First-principles data

Calculations on Ta_Ge in alpha-germanium (at the measured lattice, charge -1, spin 1, about Td symmetry, nucleus: Ge with 4 Ge at 2.44 to 2.45 Å, 4.03 Å from the atom with the most spin, mean of 12 alike) with HSE (remark: the isotropic part lacks core polarization) yield a ⁷³Ge A-tensor principal component with the smallest absolute value of -10.6 MHz, a germanium-73 hyperfine tensor eigenvalue with the middle absolute value of -10.6 MHz and a germanium-73 hyperfine interaction along the principal axis of strongest coupling of -11.4 MHz.

With HSE, we obtain for a nearest-neighbor V_O–F_O pair in tetragonal germanium dioxide (charge 0, spin 1/2, about C2v symmetry, nucleus: Ge with 4 O at 1.87 to 1.99 Å, with the most spin, mean of 2 alike) (remark: the isotropic part lacks core polarization) a ⁷³Ge A-tensor principal component with the smallest absolute value of -831 MHz, a germanium-73 hyperfine tensor eigenvalue with the middle absolute value of -831 MHz and a germanium-73 hyperfine interaction along the principal axis of strongest coupling of -844 MHz.